Simulation summary

When Al3CuRu2 (Cmmm) is calculated with r2SCAN, the interband contribution to ε2 at 0.5 eV is 22, the interband contribution to ε2 at 0.75 eV is 22, the interband contribution to ε2 at 1 eV is 24, the interband contribution to ε2 at 1.25 eV is 25, the interband contribution to ε2 at 1.5 eV is 19 and the interband contribution to ε2 at 2 eV is 17. We ran r2SCAN on SnAl2Ti5 (I4/mmm) and found that its interband contribution to ε2 at 3 eV is 13 and its interband contribution to ε2 at 5 eV is 7.4. When RhNiCrMo (Pmmm) is calculated with r2SCAN, the interband contribution to ε2 at 3 eV is 28 and the interband contribution to ε2 at 5 eV is 8.2. When AuPdHf4 (P4/mmm) is calculated with r2SCAN, the interband contribution to ε2 at 3 eV is 17 and the interband contribution to ε2 at 5 eV is 11. We ran r2SCAN on Rh2Sc3Ge3 (Cmcm) and found that its interband contribution to ε2 at 3 eV is 13 and its interband contribution to ε2 at 5 eV is 9.1. We ran r2SCAN on SrRh2B2 (Fddd) and found that its interband contribution to ε2 at 3 eV is 13 and its interband contribution to ε2 at 5 eV is 5.6. When RhHf2Sc (Immm) is calculated with r2SCAN, the interband contribution to ε2 at 0.5 eV is 65, the interband contribution to ε2 at 0.75 eV is 43, the interband contribution to ε2 at 1 eV is 39, the interband contribution to ε2 at 1.25 eV is 29, the interband contribution to ε2 at 1.5 eV is 23 and the interband contribution to ε2 at 2 eV is 20. When AlZrAg2 (Fm-3m) is calculated with r2SCAN, the interband contribution to ε2 at 3 eV is 12 and the interband contribution to ε2 at 5 eV is 9.9. We ran r2SCAN on Dy (R-3m) and found that its interband contribution to ε2 at 3 eV is 12 and its interband contribution to ε2 at 5 eV is 3.5. When In4GaSn5 (Cmmm) is calculated with r2SCAN, the interband contribution to ε2 at 3 eV is 6.9 and the interband contribution to ε2 at 5 eV is 1.3. We ran r2SCAN on LaIrCd (Cmcm) and found that its interband contribution to ε2 at 0.5 eV is 32, its interband contribution to ε2 at 0.75 eV is 38, its interband contribution to ε2 at 1 eV is 43, its interband contribution to ε2 at 1.25 eV is 32, its interband contribution to ε2 at 1.5 eV is 24 and its interband contribution to ε2 at 2 eV is 20. We ran r2SCAN on Nb10Sn3Ge3 (Fmm2) and found that its interband contribution to ε2 at 3 eV is 15 and its interband contribution to ε2 at 5 eV is 9.8.